- CH2CNC adsorbed on Ru(0001) with a precoverage of 7.9 CH nm⁻², slab area 1.02 × 10⁻¹⁴ cm² per cell: rev-vdW-DF2 (remark: the layer rearranges into a lower form than its reference) shortest C-Ru distance (adsorbate C, surface Ru) 1.98 angstrom, shortest N-Ru distance (adsorbate N, surface Ru) 2.21 angstrom, maximum C–N bond distance in the adsorbate 1.40 angstrom, intra-adsorbate C–C bond length 1.44 angstrom, maximum C–H bond distance in the adsorbate 1.10 angstrom